Q: What does DFT-PBEsol give for alpha-quartz GeO2 (space group P3_221)?
A: The calculated largest spacing between adjacent energy levels near the Fermi level is 3.552 eV and the calculated gap between the highest occupied and lowest unoccupied levels is 3.552 eV.
When it is measured, the band gap is 6.6 eV (hexagonal, quartz type).

Task: estimate the PW91 result for an isolated sheet of Sn2Ge2SSe3 (space group Pm) (2 layers) (remark: doubtful).
Answer: electron affinity χ 3.3 eV

Task: estimate the DFT-PBE result for IrCu (space group P-6m2) (remark: doubtful: it includes the strain energy of another functional's geometry).
Answer: formation energy per atom 0.1 eV per atom

Q: What does AM05 give for Hf4NbN5 (space group R-3m)?
A: The density of electronic states g(E) within roughly 0.4 eV on either side of the Fermi level is 0.309 states/eV per atom.

Task: estimate the DFT-PBE result for the (11-20) surface of Mg3SSeTe (space group P3m1) (4.3 Å film).
Answer: IP 6.1 eV

Q: What does hybrid DFT (HSE06) give for a neutral Mg-on-Co antisite in MgCoGeO4 (space group Imma) (28-atom cell)?
A: The calculated gap between the highest occupied and lowest unoccupied levels is 3.312 eV, the total spin magnetic moment of the cell is 3 μ_B and the max. atomic spin moment m_s is 2.498 μ_B.

Task: estimate the DFT-PBEsol result for an isolated sheet of ZrTeSe.
Answer: mixing enthalpy ΔH_mix with respect to ZrSe2 and ZrTe2 in the same 2D structure 5.014 meV/atom

Q: What does r2SCAN+D3(BJ) give for a (110)-oriented B3 AlP surface (11.6 Å film)?
A: The calculated energy band gap is 1.6 eV.
Measurements on bulk AlP (zincblende, F-43m) find a band gap of 2.45 eV (298 K, indirect).

Task: estimate the DFT-PBE result for O_N (site 3 of 3) in ordered Sc0.8In0.2N (space group R-3m) (20% O).
Answer: lattice parameter a 3.219 Å, cell parameter along the c axis 39.24 Å, ⟨d_NN⟩ (dopant site, 6-fold coordination) 2.297 Å and ΔV_atom/V_atom -0.510 %

Q: What does SevenNet-l3i5+D3(BJ) (machine-learned potential) give for an isolated sheet of 3R-MoS2 (space group R3m) (3 layers)?
A: The cleavage energy E_cl is 0.6 J m⁻².

Task: estimate the TPSS result for a (100)-oriented BiCuSeO surface (space group P4/nmm) (7.8 Å film) (remark: doubtful: it includes the strain energy of another functional's geometry).
Answer: surface energy 0.5 J m⁻²

Task: estimate the PET-OMAD-S (machine-learned potential) result for Ru2IrAg (space group Pmmm).
Answer: frequency of the lowest Γ-point optical mode (negative values denote imaginary frequencies) 117.6 cm⁻¹

Q: What does DFT (r2SCAN) give for Au substituting for Fe in BaFe2Al9 (space group P6/mmm) (16.7% Au)?
A: The density of electronic states g(E) within roughly 0.4 eV on either side of the Fermi level is 0.409 states/eV per atom.

Task: estimate the DFT-PBEsol result for SnZnSeTe (space group R3m).
Answer: lattice parameter a 4.067 Å, cell parameter along the c axis 20.67 Å, ρ_calc 6.571 g/cc, mean nearest-neighbor separation 2.782 Å and closest atom–atom distance 2.572 Å

Q: What does PBEsol+SOC give for Ge_P (next to 4 In) in In2GaP3 (space group P3m1) (16.7% Ge)?
A: The calculated gap between the highest occupied and lowest unoccupied levels is 0.000 eV.

Q: What does PBEsol+U give for CsRbKCrF6 (space group F-43m)?
A: The average volume per atom is 18 Å³/atom.

Task: estimate the DFT-PBE result for ZnGa2S4 (space group I-42m).
Answer: calculated energy band gap 2.1 eV

Q: What does DFT-PBE give for Ruddlesden-Popper Ba2PbO4?
A: The formation energy per atom is -2.0 eV per atom.

Q: What does DFT-PBE give for neutral Va_Re in TaRe (space group Cmmm) (32-atom cell, Re-rich) (remark: doubtful: it includes the strain energy of another functional's geometry)?
A: The defect formation energy is 2.6 eV.

Task: estimate the GW (G0W0@PBE) result for BaSrTiSnO6 (space group F-43m).
Answer: calculated energy band gap 5.0 eV

Task: estimate the MACE-MPA-0 (machine-learned potential) result for K4BiSbO5 (space group Amm2).
Answer: highest zone-center phonon frequency of the computed cell 678.7 cm⁻¹

Q: What does DFT-PBE give for InGaN2 (space group Pmc21)?
A: The average volume per atom is 14 Å³/atom.

Task: estimate the AM05 result for neutral Ge_W in WGeSi (space group I4mm) (27-atom cell, from the pure elements) (remark: doubtful: it includes the strain energy of another functional's geometry).
Answer: defect formation energy 4.0 eV

Q: What does rVV10 give for ThCo2Si2 (space group I4/mmm)?
A: The density of electronic states g(E) within roughly 0.2 eV on either side of the Fermi level is 0.711 states/eV per atom, the spin polarization P close to the Fermi level is 34.80 % and the max. atomic spin moment m_s is 0.477 μ_B.